DFT results

formula & symmetry & system & method & result \\
\hline
IrGaGe & C2/m & - & r2SCAN & mass per unit volume 11.45 g/cm^3; energy above the lowest-energy combination of other phases 48 meV per atom; E$_{coh}$ 4.98 eV per atom; electronic density of states at the Fermi level N(E$_{F}$) 0.308 per eV per atom \\
Nb$_{2}$Sc & P$\bar{3}$m1, No. 164 & - & r2SCAN & ΔH$_{f}$ 0.12 eV per atom \\
Ge$_{2}$I$_{2}$ORb$_{4}$S$_{7}$Sb$_{2}$ & P1, No. 1 & - & HSE06 & calculated smallest direct band-gap energy E$_{g}$,dir 2.96 eV \\
MgO$_{8}$Sb$_{2}$Ti & Cmmm, No. 65 & temperature: 300, grain: 20, mass of: Ti, mass: 121.8 & Boltzmann equation in PET-MAD, on a structure that the potential relaxed and DFT didn't, with Ti's mass set to 121.8 & proportion of lattice thermal conductivity due to intermode tunnelling at 300 K (Boltzmann transport, ML interatomic potential, modified mass for one element) 1.78 %; 4ph share of the total scattering rate of heat-carrying phonons at 300 K (phonon BTE with an ML potential, mass substitution on one element) 5.7 %; mean free path above which phonons carry half of the heat at 300 K (Boltzmann transport equation, machine-learned potential, altered mass for one element) 52.1 nm; κ$_{L}$ along a at 300 K (MLIP + BTE, one element's mass changed) 12.70 W/mK; lattice thermal conductivity along the b axis at 300 K from the Boltzmann transport equation using a machine-learning potential with the atomic mass of one element changed 21.32 W/mK; phonon thermal conductivity in the c direction at 300 K from the Boltzmann transport equation using a machine-learned interatomic potential, with one element's mass altered 22.68 W/mK \\